Ti3NbSi2 [Fmm2], on the lattice of ZrTi3Si2 by r2SCAN → average distance from each atom to its closest neighbor 2.622 Å, ⟨d⟩ from the Nb site to its 15 NNs 3.045 Å
rhombohedral CdSe4TeZn4 [R3m], +2% (0001) biaxial strain, out-of-plane dimension fixed by HSE06 → average distance from each atom to its closest neighbor 2.532 Å, smallest first-neighbour distance of selenium 2.483 Å, first-shell Se bond distance (max.) 2.657 Å
NbRh2Zn [I4/mmm], +1.8% shear strain between [001] and [110] by r2SCAN → average distance from each atom to its closest neighbor 2.671 Å, smallest first-neighbour distance of rhodium 2.671 Å, first-shell Rh bond distance (max.) 2.890 Å
Ag3Cd2AsO6 [C2/m], +2.4% shear strain between [010] and [100] by HSE06 → average distance from each atom to its closest neighbor 1.982 Å, smallest first-neighbour distance of cadmium 2.282 Å, first-shell Cd bond distance (max.) 2.325 Å
tetragonal Cr5TiTl2 [P-4m2] by r2SCAN (remark: doubtful) → average distance from each atom to its closest neighbor 2.316 Å, cell parameter a 5.008 Å
SiGe [Pnnm], on the lattice of SiSn by r2SCAN → average distance from each atom to its closest neighbor 2.553 Å, ⟨d⟩ from the Ge site to its 4 NNs 2.620 Å
In2Al4P3Sb3 [P-4m2], on the lattice of Ga2Al4P3Sb3 by r2SCAN → average distance from each atom to its closest neighbor 2.452 Å, ⟨d⟩ from the In site to its 4 NNs 2.611 Å
tetragonal AlCdRh4Sc2 [P4/mmm], in the unit cell of Sc2Rh4TlAl by r2SCAN → average distance from each atom to its closest neighbor 2.710 Å, ⟨d⟩ from the Cd site to its 14 NNs 2.951 Å